{"formula": "substrate-free ZrO2 film 5 cation layers thick, cut parallel to the (-111) plane of the monoclinic P21/c crystal", "case": "with 1 × (O replaced by 2 Cl) on each face per 44 Å² cell", "xc": "one-shot HSE06 on r2SCAN+rVV10 orbitals and geometries", "remark": "not checked against measurements", "E_surf (mean of both faces, relative to the crystal and free HCl and H2O at 0 K) [J m-2]": 0.37, "energy with respect to the bulk monoclinic (P21/c) phase and isolated HCl and H2O molecules at 0 K [meV per cation]": 103.4, "reaction energy relative to the bare film per O replaced by 2 Cl, consuming HCl and releasing H2O (negative if favorable) [eV]": -1.857, "ionization energy shift with respect to the bare film (referenced to the bulk band edge, average of both faces) [eV]": 0.91}
{"formula": "a free-standing (101) film of 8 cation layers cut from non-polar orthorhombic (Pbcn) HfO2", "case": "indexed on a 4.9 × 5.7 × 5.2 Å cell, with 3 H2O taken up on each face per 41 Å² cell", "xc": "one-shot HSE06 on r2SCAN+rVV10 orbitals and geometries", "remark": "the same calculation in r2SCAN+rVV10 missed its lab check", "E_surf (mean of both faces, relative to the crystal and free H2O at 0 K) [J m-2]": -0.04, "average adsorption energy E_ads per H2O molecule, referenced to the clean slab (negative if favourable) [eV]": -1.429}